Calculated properties

Within r2SCAN, VMn6Al5 (space group Immm) is found to have a V 3d contribution to N(E$_F$) in states per eV per V atom of 0.46, a Mn 3d contribution to N(E$_F$) in states per eV per Mn atom of 0.70 and an Al 3p contribution to N(E$_F$) in states per eV per Al atom of 0.19. Within r2SCAN, SrZnO2 (space group P3121) is found to have an effective mass of electrons of 0.39 m₀.